Calculated properties

With r2SCAN+rVV10 on r2SCAN geometries, we obtain for the recoil ejection of H from the surface of initially clean Ge(100)-p(2×2) (asymmetric dimers) with 4.7 HCl/nm² added (primary knock-on atom H, 0.50 Å deeper than the outermost atom, 1 H–Ge bond to the slab, directed along the normal toward vacuum, 1.28 nm² cell, 0 K) (remark: the same calculation in r2SCAN missed its lab check on differences between elements' cohesive energies) a neutral H removal energy at frozen geometry of 3.27 eV.
With r2SCAN+rVV10 on r2SCAN geometries, we obtain for the recoil ejection of SiCl3 from the surface of (0001) face of α-quartz SiO2, 9.7 geminal silanols per nm², modified by replacing OH with Cl (9.7 per nm²) (T = 0 K, supercell area 1.44 nm², outward normal recoil of the whole SiCl3 species, with its Si atom 1.94 Å deeper than the topmost atom and 1 Si–O bond to the surface) (remark: not checked against measurements) an energy required to fully detach neutral SiCl3 without re-optimisation of either fragment of 5.96 eV.
With r2SCAN+rVV10 on r2SCAN geometries, we obtain for the recoil ejection of SiH2 from the surface of Si(110) with one H on every top Si atom and 1.6 per nm² of further H added (center-of-mass impulse on SiH2 along the outward normal, with its Si atom 1.30 Å below the highest atom and 2 Si-Si bonds to the substrate, cell area 1.25 nm², T = 0 K) (remark: the same calculation in r2SCAN missed its lab check on differences between elements' cohesive energies) an energy required to fully detach neutral SiH2 without re-optimisation of either fragment of 5.45 eV.
Calculations on the recoil ejection of HfF4 from the surface of rearranged form of amorphous HfO2 with F, then modified (O replaced by 2 F: 2.5 per nm²) (kick along the outward normal to the group HfF4 as a whole with ligands that it shared with its neighbours, which has 1 Hf-F, 1 Hf-O and 3 F-Hf bonds to the surface and whose Hf lies 1.86 Å below the highest atom, 1.19 nm² cell at 0 K) with PBEsol on r2SCAN geometries (remark: not checked against measurements; a learned potential made the glass) yield an energy required to fully detach neutral HfF4 without re-optimisation of either fragment of 10.79 eV.
With r²SCAN, we obtain for the recoil ejection of In from the surface of clean In0.5Ga0.5As(110) surface (PKA: In, 3 In-As bonds to the surface, depth 0.71 Å below the highest atom, polar angle 25° from the outward normal, random unblocked azimuth, 1.46 nm² cell, 0 K) (remark: not checked against measurements) a neutral In removal energy at frozen geometry of 5.33 eV.
With r²SCAN, we obtain for the recoil ejection of AlCl(OH2) from the surface of rearranged form of amorphous Al2O3 with OH, then modified (added HCl: 3.6 per nm²) (kick along the outward normal to the group AlCl(OH2) as a whole, which has 3 Al-O bonds to the surface and whose Al lies 1.47 Å below the highest atom, 1.11 nm² cell at 0 K) (remark: not checked against measurements; a learned potential made the glass) an energy required to fully detach neutral AlCl(OH2) without re-optimisation of either fragment of 12.11 eV.
With PBEsol on r2SCAN geometries, we obtain for the recoil ejection of Ti from the surface of initially bare TiN(100) slab with O in place of N at 2.8 per nm² (Ti kicked along the outward surface normal, bonded by 3 Ti-N and 2 Ti-O bonds, 0.22 Å beneath the topmost atom, 0.71 nm² supercell, T = 0 K) (remark: not checked against measurements; the free atom's calculated spin isn't the real one's) a neutral Ti removal energy at frozen geometry of 9.69 eV.
Calculations on the recoil ejection of AlF from the surface of clean Al(100) surface after addition of 0.8 F/nm² (kick along the outward normal to the group AlF as a whole with ligands that it shared with its neighbours, which has 8 Al-Al and 1 F-Al bonds to the surface and whose Al lies 1.16 Å below the highest atom, 1.27 nm² cell at 0 K) with PBEsol on r2SCAN geometries (remark: the same calculation in r2SCAN missed its lab check on differences between elements' cohesive energies) yield an energy required to fully detach neutral AlF without re-optimisation of either fragment of 2.83 eV.